Simulation summary

## bare CoSi2(111), ending in a Si-Co-Si trilayer, F atom (in F3Si; bonded to Si; one of 3 alike) of reacted SiF4 (split into F3Si (on Co) and F (on Si)), coverage 0.91 per nm²
r²SCAN+rVV10 results
remark: other products may be lower
fluorine–silicon bond length: 1.59 Å
height z (z = 0 at the top heavy atom of the adsorbate-free surface): 2.6 Å

## α-quartz silica (space group P3₂21, #154), fluorine atom occupying an oxygen lattice site adjacent to a hafnium atom occupying a silicon lattice site, C1-symmetric defect with net charge +1
PBEsol at r²SCAN's lattice results
remark: further local modes may be missing
F–Si bond length at the defect: 1.587 Å

## c-silicon, substitutional gold adjacent to a fluorine interstitial, net charge -1, C1 with pseudo-Cs symmetry
RPBE at r²SCAN's lattice results
F–Si bond length at the defect (64-site supercell, single k-point): 1.651 Å

## 4H-SiC (space group P63mc), F on C's site next to N on C's site, 4H polytype, charge 0, C1 symmetry
RPBE at r²SCAN's lattice results
length of the shortest F–Si bond at the defect center: 1.659 Å
⟨d(N–Si)⟩ over 3 Si neighbors of the defect N: 1.776 Å

## clean (010)-oriented NiSi surface (Pnma convention, b shorter than a and c), F atom (bonded to Si of the surface; one of 3 alike) of reacted NF3 (split into N (on Ni and Si) and 3 × F (on Si)), θ = 0.89 nm⁻²
r²SCAN+rVV10 results
remark: the thin slab distorts; the surface is metastable, as it has a lower form; other products may be lower
distance from adsorbate F to the bonded surface Si atom: 1.60 Å
height z (z = 0 at the top heavy atom of the adsorbate-free surface): 1.6 Å

## a-Al₂O₃ with F coverage of 7.2 nm⁻², F atom (in F3Si; bonded to Si, and to Al of the surface) of reacted SiF4 (split into F3Si (on Al, F and O) and F (on Al)), θ = 0.90 nm⁻²
r²SCAN+rVV10 results
remark: one small patch, and a learned potential made the glass; the surface is metastable, as it has a lower form; other products may be lower
fluorine–silicon bond length: 1.67 Å
distance from adsorbate F to the bonded surface Al atom: 2.07 Å
height z (z = 0 at the top heavy atom of the adsorbate-free surface): -1.4 Å

## half-monolayer (2×1) phase of O in triply coordinated sites on Mo(110), F atom (in F3Si; bonded to Si; one of 3 alike) of reacted SiF4 (split into F3Si (on O) and F (on Mo)), θ = 0.89 nm⁻²
r²SCAN+rVV10 results
remark: other products may be lower
fluorine–silicon bond length: 1.56 Å
height z (z = 0 at the top heavy atom of the adsorbate-free surface): 2.2 Å